Calculated properties

KTl$_{2}$OsBr$_{8}$ (potassium thallium osmium bromide) in P2/m by HSE06 → computed band gap 0.3 eV
Ba$_{4}$ZnTiTa$_{2}$O$_{12}$ in P4/mmm by HSE06 → computed band gap 2.8 eV
Na$_{3}$H$_{2}$Cl in P$\bar{3}$m1 by HSE06 → computed band gap 5.1 eV
FrKAt$_{2}$ in R$\bar{3}$m by HSE06 → computed band gap 3.8 eV
C10H12FNO3 in P21 by HSE06 → computed band gap 5.0 eV
Sc in P6$_{3}$/mmc by r2SCAN → computed band gap 0.0 eV; vs lab value: Sc (phase not stated): band gap = 0 eV (metallic, no gap)
Sr$_{2}$RhH$_{5}$ (strontium rhodium hydride) in I4mm by r2SCAN → computed band gap 0.8 eV
RbMgTiF$_{6}$ (rubidium magnesium titanium fluoride) in Imma by HSE06 → computed band gap 3.3 eV
K$_{3}$Mn$_{2}$O$_{8}$ (potassium manganese oxide) in R$\bar{3}$m by r²SCAN+U → computed band gap 0.0 eV
C$_{26}$H$_{22}$N$_{4}$O$_{4}$ in P$\bar{1}$ by HSE06 → computed band gap 2.9 eV
Na$_{2}$InUTe$_{4}$ (sodium indium uranium telluride) in P2/m by HSE06 → computed band gap 0.0 eV
Na2Cd3(P2O7)2 in P-1 by HSE06 → computed band gap 5.1 eV
SrCa2YPt in P4/mmm by r2SCAN → computed band gap 0.0 eV
farringtonite Mg$_{3}$(PO$_{4}$)$_{2}$ in P2$_{1}$/c by GW (G₀W₀@r²SCAN) → computed band gap 8.9 eV
Ba$_{3}$Ta$_{2}$VO$_{9}$ (barium tantalum vanadium oxide) in P$\bar{3}$m1 by HSE06 → computed band gap 1.9 eV
Ra$_{3}$Np$_{2}$N$_{6}$ (radium neptunium nitride) in I4/mmm by HSE06 → computed band gap 0.0 eV
MgNiF4 in Cmmm by HSE06 → computed band gap 6.4 eV
CoSO$_{4}$ in F$\bar{4}$3m by HSE06 → computed band gap 4.8 eV
HgGeAsBr in P3m1 by HSE06 → computed band gap 1.8 eV
cubic LiI by r²SCAN+rVV10 → computed band gap 5.0 eV; vs lab value: band gap = 6.1 eV (NaCl structure)
TlBa$_{2}$Nb$_{3}$O$_{10}$ (thallium barium niobium oxide) in P4/mmm by HSE06 → computed band gap 2.8 eV
EuTi(PO$_{4}$)$_{2}$ in C2 by r2SCAN → computed band gap 0.0 eV
NaTlAg$_{2}$Cl$_{6}$ (sodium thallium silver chloride) in R3 by HSE06 → computed band gap 2.1 eV
Ni$_{2}$IrPd intermetallic in P4/mmm by r2SCAN → computed band gap 0.0 eV